With HSE06, we obtain for Sr₂YSbO₆ (C2/m) (remark: doubtful) a directional harmonic mean hole mass ⟨1/m_h*⟩⁻¹ of 2.128 mₑ.